First-principles data

| Crystal | Space group | Method | Remark | Result |
|---|---|---|---|---|
| TaFe7O12 | P1 | r2SCAN meta-GGA | - | maximum atomic magnetic moment μ_max 3.76 μ_B; net magnetization 0.28 T; FM stabilisation energy against the most favourable competing order -204 meV per magnetic atom |
| MoO5S | P-1 | r²SCAN+U | - | maximum atomic magnetic moment μ_max 1.56 μ_B; net magnetization 0.00 T; FM stabilisation energy against the most favourable competing order -3 meV per magnetic atom |
| NiTi2O5 | C2/c | r2SCAN meta-GGA | - | maximum atomic magnetic moment μ_max 1.63 μ_B; net magnetization 0.00 T; FM stabilisation energy against the most favourable competing order -4 meV per magnetic atom |
| Al28Os8Fe8Si3 | P2 | r2SCAN meta-GGA | - | maximum atomic magnetic moment μ_max 0.84 μ_B; net magnetization 0.00 T; magnitude of the spin polarisation P at the Fermi energy 0.00 % |
| Fe6KGeTe2Se6 | Imm2 | r2SCAN meta-GGA | - | maximum atomic magnetic moment μ_max 3.09 μ_B; net magnetization 0.00 T; magnitude of the spin polarisation P at the Fermi energy 0.00 %; FM stabilisation energy against the most favourable competing order -238 meV per magnetic atom |
| HoMn6Ge6 | P6/mmm | r2SCAN meta-GGA | 4f moments left out | maximum atomic magnetic moment μ_max 2.45 μ_B; net magnetization 0.00 T; magnitude of the spin polarisation P at the Fermi energy 0.00 %; FM stabilisation energy against the most favourable competing order -20 meV per magnetic atom |
| NiGeO3 | C2/m | r²SCAN+U | - | maximum atomic magnetic moment μ_max 1.71 μ_B; net magnetization 0.00 T; FM stabilisation energy against the most favourable competing order -5 meV per magnetic atom |
| TiScY | P6_3/mmc | r2SCAN meta-GGA | - | maximum atomic magnetic moment μ_max 1.56 μ_B; net magnetization 0.00 T; magnitude of the spin polarisation P at the Fermi energy 0.00 %; FM stabilisation energy against the most favourable competing order -16 meV per magnetic atom |